First-principles data

1. Co2Se2BrCl [Pmm2]: PBEsol+DMFT at 600 K, paramagnetic ratio of the DMFT effective mass to the band mass 1.5, γ_DMFT per f.u. 6.7 mJ/(mol K²), largest equal-time local moment along one axis in DMFT 1.36 Bohr magnetons, maximum persistent local magnetic moment along one axis in the paramagnetic state (DMFT) 0.2 Bohr magnetons, band gap of the paramagnetic state from DMFT 0.0 eV
2. YTi6Cl16 [Pnnm]: PBEsol+DMFT at 600 K, paramagnetic ratio of the DMFT effective mass to the band mass 1.9, γ_DMFT per f.u. 108.6 mJ/(mol K²), largest equal-time local moment along one axis in DMFT 1.58 Bohr magnetons, band gap of the paramagnetic state from DMFT 0.0 eV